Computed values

When Zr3SnO8 (space group P-4m2, #115) is calculated with DFT-HSE06, the atomic volume is 14.1 Å³ per atom.
When Cu5Be2Si2BS10 (space group I-4, #82) is calculated with DFT-r2SCAN, the atomic volume is 16.0 Å³ per atom.
When Li2PdSn (space group F-43m, #216) is calculated with r2SCAN+rVV10, the atomic volume is 15.7 Å³ per atom.
When Na4MgN (space group P4/nmm, #129) is calculated with DFT-r2SCAN, the atomic volume is 24.6 Å³ per atom.
When Fe2Pd6Cu (space group Fmmm, #69) is calculated with DFT-r2SCAN, the atomic volume is 14.1 Å³ per atom.
When HfZrCN (space group R3m, #160) is calculated with DFT-r2SCAN, the atomic volume is 12.3 Å³ per atom.
We ran DFT-r2SCAN on MoCoP (space group Pnma, #62) and found that its atomic volume is 11.9 Å³ per atom.
We ran DFT-r2SCAN on ScAl3O6 (space group Cm, #8) and found that its atomic volume is 10.3 Å³ per atom.
When ScTi4C4O (space group P42/m, #84) is calculated with DFT-r2SCAN, the atomic volume is 10.4 Å³ per atom.
We ran DFT-r2SCAN on TiFe3 (space group Fm-3m, #225) and found that its atomic volume is 12.4 Å³ per atom.
We ran DFT-r2SCAN on Sc3MgO (space group Pm-3m) and found that its atomic volume is 18.0 Å³ per atom.
When wurtzite MgSe (space group P63mc, #186) is calculated with r2SCAN+rVV10, the atomic volume is 26.1 Å³ per atom.